Calculated properties

At the r²SCAN with a full core hole level, an O atom (neighbours Ga at 1.82 Å (which has 4 O), Ga at 1.87 Å (4 O), Ga at 2.19 Å (5 O); 2.62 Å from the defect) at an O vacancy (charge +2; the missing O was bonded to 2 Ga and 1 Zn; nearest metals Ga at 1.6 Å, Ga at 2.4 Å, Zn at 2.7 Å, Ga at 3.0 Å and Ga at 3.5 Å) in amorphous In-Ga-Zn oxide (In:Ga:Zn = 1:4:1) (remark: such values missed their lab check; a learned potential made the glass; includes a lasting rearrangement of the glass) shows an O K-edge XANES onset shift (same atom, with defect minus without) of 0.27 eV and an O K-edge XAS centroid shift vs. the same atom in the defect-free structure of 0.11 eV.
At the PBEsol ΔSCF on r²SCAN+rVV10 geometries level, a surface N atom (bonded to 2 H and Si, and to Zr of the adsorbate; 0.4 Å below the adsorbate-free surface's top heavy atom) beside the adsorbed product of the step N-H* + Zr(NMe2)4 → N-Zr(NMe2)3* + HNMe2 on NH$_{2}$-terminated α-cristobalite SiO$_{2}$(101) (4.9 NH$_{2}$/nm²) (coverage 0.61 per nm²) (remark: its lab check passed, but had no case like this; one of several forms of this termination; the surface is metastable, as it has a lower form; the product may have lower forms) shows a N 1s core ionization energy (relative to the vacuum level of the surface with no adsorbate, calibrated using one experimental peak) of 403.29 eV.
According to DFT (r2SCAN), an O atom (bonded to 2 In and 2 Zn; 2.68 Å from the defect) at an O vacancy with one H 3.3 Å away (charge -1; as H on metal; the missing O was bonded to 3 In and 1 Zn; the metals nearest to the vacant site are In at 1.7 Å, In at 2.1 Å, In at 2.5 Å, In at 2.7 Å and Zn at 3.7 Å) in amorphous indium gallium zinc oxide with an atomic ratio of In:Ga:Zn = 3:1:2 (remark: not checked against measurements; a learned potential made the glass; it may ionize in a larger cell; metals trap two of the electrons, and in HSE06 such forms are almost never as stable as charge +1; without the cell's charged background, about 0.2 eV higher per unit of positive charge; with the core hole its sign may differ) has an initial-state ΔBE(O 1s) vs. the O mean in the defect-free film of 0.26 eV and an initial-state ΔBE(O 1s) vs. the same atom without the defect of 0.20 eV.
According to transition-state theory with Eckart tunneling on PBE0-D3(BJ)//ωB97X-D3(BJ), the gas-phase abstraction Ti(CH3)Cl3 + Cl → Ti(CH2)Cl3 + HCl (remark: not checked against measurements) has a log₁₀ of the rate coefficient in cm³ molecule⁻¹ s⁻¹ at 100 °C in the high-pressure limit of -9.6, a log₁₀ of the rate coefficient in cm³ molecule⁻¹ s⁻¹ at 200 °C in the high-pressure limit of -9.8, a log₁₀ of the rate coefficient in cm³ molecule⁻¹ s⁻¹ at 300 °C in the high-pressure limit of -10.1 and a log₁₀ of the rate coefficient in cm³ molecule⁻¹ s⁻¹ at 400 °C in the high-pressure limit of -10.3.
At the RPBE//r²SCAN+rVV10 level, the reaction O-Zr(NEtMe)3* + H2O → O-Zr(NEtMe)2(OH)* + HNEtMe (co-reactant's ligand exchange; following O-H* + Zr(NEtMe)4 → O-Zr(NEtMe)3* + HNEtMe; the grafted Zr is bonded to one O and one OH of the surface) on hydroxylated h-La$_{2}$O$_{3}$(0001) with 10.0 OH/nm² (1.20 nm² cell) (remark: r2SCAN+rVV10 missed its lab check on barriers; a higher saddle may lie on the way; the barrier may be largely the molecule's release from another site; the saddle covers only a later part of the step; the saddle covers only part of the step) shows a reverse reaction barrier relative to the adsorbed product state of 1.05 eV.
At the r²SCAN+rVV10 on rev-vdW-DF2 geometries level, an ordered monolayer of the thiol C10H5F17S (R-SH → RS* + ½ H2, R = 1H,1H,2H,2H-perfluorodecyl) on clean NiAl(110) (remark: not checked against measurements; a small difference, which magnifies errors) shows a reaction energy ΔE$_{r}$ per molecule inserted into the monolayer (from 2.47 to 2.89 molecules/nm², negative if downhill) of -2.2 eV and a reaction energy ΔE$_{r}$ per molecule inserted into the monolayer (from 2.89 to 3.46 molecules/nm², negative if downhill) of -2.6 eV.
At the harmonic transition-state theory on optB88-vdW//rev-vdW-DF2 level, the reaction Rh(C2H4)2(acac)* → Rh(CH3C(O)CHC(CH2)O)(C2H4)2* + H* on Rh(111) precovered with 1.3 acac per nm² (1.57 nm² cell, acac: acetylacetonate) (remark: the same calculation in rev-vdW-DF2 missed its lab check on clean surfaces' barriers; may be too fast, as any rise to the separated fragments isn't counted) shows a lg(k$_{fwd}$/s⁻¹) at 200 °C of 7.4, a lg(k$_{fwd}$/s⁻¹) at 300 °C of 8.4 and a lg(k$_{fwd}$/s⁻¹) at 400 °C of 9.1.
At the DFT (r2SCAN) level, Mo dopant on the Si sublattice at the C core of the 90° Shockley partial on the basal plane in silicon carbide (SiC) in #186 (4H polytype, Burgers vector 1/3⟨1-100⟩, line along ⟨11-20⟩, glide plane (0001), core structure: glide set, with the double-period reconstruction, one defect per 12.3 Å of line) (remark: this method missed its lab check in Si; an electronic state is unsure) shows a binding energy to the dislocation in charge state 0 (positive = attractive) of 1.73 eV and a binding energy to the dislocation in charge state +1 (positive = attractive) of 1.25 eV.